amorphous WO3, reaction W-O + HCl → W-Cl + H-O of one molecule with one W-O bond, at one 1.93 Å bond picked as typical, with the attacked W bonded to 6 O, and the leaving O to 2 W at an angle of 109° to the bond, before the molecule comes by r2SCAN+rVV10 (remark: a learned potential made the glass; its cells are open ones, with large voids) -> attacked-W Bader charge 3.07 e, Bader charge on the leaving O atom -1.04 e